Simulation summary

AgCuRe2O8 (C2/m) | r2SCAN+rVV10 | principal EFG component V_zz at the Re site -1.78 ×10²¹ V/m² | quadrupole asymmetry parameter for rhenium 0.03 | magnitude of the Re quadrupole coupling constant 83.4 MHz | highest nuclear quadrupole resonance frequency of rhenium 25.0 MHz
Pd₄LaSr₃ (P4/mmm) | r2SCAN | La–Pd nearest-neighbor distance 3.07 Å | Sr–Pd nearest-neighbor distance 3.20 Å
TiRhZn2 (P21/m) | r2SCAN | real relative permittivity (n² − k²) at 633 nm 0.55 | imaginary part of the dielectric function at 633 nm 18
Ga₄ZnRh₃Y₂ (P4̄m2) | r2SCAN | mean Bader charge on yttrium atoms 1.77 e | mean Bader charge on rhodium atoms -1.24 e | mean Bader charge on zinc atoms 0.03 e | mean Bader charge on gallium atoms 0.04 e